First-principles data

B3LYP-D4/C-PCM predicts that TS1 for Al–O cleavage by HF in the Al2O3 cluster model AlF2(H2O)-OAl(OH)2(H2O) in aqueous solution (3 further explicit waters, etchant at 1 mol/L, a path on which the metal first binds the new group; at this point: Al-F forms) has an interatomic distance r(Al-O) for the bond to the departing group of 1.798 Å, an absolute value of the imaginary frequency of 124 cm^-1, an internuclear distance of the nascent Al–F bond of 2.664 Å and an angle between the forming bond and the leaving-group bond of 80 degrees.

B3LYP-D4/C-PCM gives the saddle point for cleavage of the Al-O bond of the AlCl2(H2O)-OAl(OH)2(H2O) model cluster of Al2O3 by H2O, in aqueous solution (3 further explicit waters, in pure water, hydrolysis; at this point: Al-O breaks) an interatomic distance r(Al-O) for the bond to the departing group of 2.935 Å and an absolute value of the imaginary frequency of 57 cm^-1.